Simulation summary

| Crystal | Symmetry | System | observed | Method | Remark | Result |
|---|---|---|---|---|---|---|
| KGeTe3 | P-1 | (001) surface, 13.0 Å film | - | r2SCAN | - | conduction band minimum below the vacuum level 3.18 eV |
| tetragonal InAs | #136 | (001) surface plane, 6.5 Å thick | InAs (F-43m): surface energy 0.43 J/m² (single crystal, (110) face, indentation) | WC | doubtful: it includes the strain energy of another functional's geometry | surface energy σ 0.53 J/m^2 |
| cubic Cu3AsS4 | #215 | - | - | HISS | - | N(E) within ~0.4 eV of EF 0.026 states/eV per atom |
| Mg3Cd2Zn2O7 | Cm | neutral Zn vacancy (site 1 of 2), 42-atom cell, from the pure elements | - | PBEsol | - | formation energy 5.98 eV |
| Pd8Si2S | P-1 | neutral Pd-on-Si antisite, 33-atom cell, from the pure elements | - | BLYP | doubtful: it includes the strain energy of another functional's geometry | formation energy 2.61 eV |
| C54 titanium disilicide | Fddd, No. 70 | K replacing Ti, x_K = 25% | - | r2SCAN | - | a 4.792 Å; cell length b 9.598 Å; lattice constant c 8.883 Å; mean dopant-site bond length (CN = 10) 3.231 Å; volume change per atom 21.79 % |
| monoclinic Y6PtTe3S2 | #12 | Cl substituting for S (Cl_S), 1/8 substitution | - | r2SCAN | - | N(E) within ~0.4 eV of EF 0.412 states/eV per atom |
| monoclinic InGa5N5As | #8 | Sn substituting for Ga (Sn_Ga) (site 2 of 5), 1/15 substitution | - | HSE06 | doubtful: it includes the strain energy of another functional's geometry | energy of substitution 2.05 eV |
| MnFe3Se4 | P-42m | Au substituting for Mn, 1 in 4 | - | r2SCAN | - | net spin magnetic moment per cell 2.101 μB; maximum local spin moment 3.858 μB |
| trigonal MgBeZnTe3 | #156 | neutral Be-on-Zn antisite defect (Be_Zn), vs. pure elements, 24 atoms/cell | - | HSE06 | - | formation energy 0.36 eV |
| tetragonal BaRuZnP | #129 | (100) surface plane, 5.9 Å thick | - | PET-OMAD-S (machine-learned potential) | - | surface energy σ 0.94 J/m^2 |
| orthorhombic Sc3NiZn2 | #65 | (100) surface plane, 11.6 Å thick | - | LDA | - | WF 3.74 eV |
| hexagonal W2Cr2CN3 | #187 | Si substituting for C (Si_C), 1/4 substitution | - | PBEsol | - | energy of substitution 1.34 eV |
| NaMnCl3 | R-3 | (10-11) surface, 10.8 Å film | - | r2SCAN | - | magnetization M 1.00 Bohr magnetons per atom |
| tetragonal ZrAuGe2 | #129 | - | - | PBEsol | - | mean atomic volume 17.7 Å3/atom |
| AuHS | Aem2 | - | - | HSE06+D3 | - | calculated energy band gap 3.02 eV |
| tetragonal Mg2LaSi2 | #123 | neutral vacant Si site (Va_Si), vs. pure elements, 40 atoms/cell | - | MS1 | doubtful: it includes the strain energy of another functional's geometry | formation energy 1.19 eV |
| HfNiSi3 | Cmmm | (010) surface, 10.1 Å film | - | LDA | doubtful: it includes the strain energy of another functional's geometry | surface energy σ 2.10 J/m^2 |
| monoclinic Hf4NiGe4 | #12 | (110) surface plane, 3.5 Å thick | - | PBEsol | - | surface energy σ 2.16 J/m^2 |
| cubic ordered Mg0.25Cd0.75Te | #215 | Sb substituting for Te (Sb_Te), 1/16 substitution | - | BLYP | doubtful | net spin magnetic moment per cell 0.167 μB; maximum local spin moment 0.023 μB |
| monoclinic Cr2CuAgSbS6 | #5 | - | - | PBEsol | - | average electron effective mass 0.49 m0 |
| monoclinic RhSbO4 | #14 | - | - | PBEsol | - | lowest zone-center optical phonon frequency (negative if imaginary) 118.8 cm^-1 |
| Hg2Zn8S2Te5Se3 | C2 | - | - | PBEsol | - | E_f -0.45 eV atom⁻¹ |
| rhombohedral NdTlSe2 | #166 | (11-20) surface plane, 4.2 Å thick | - | PBEsol | not the ground state | VBM depth below vacuum 4.45 eV |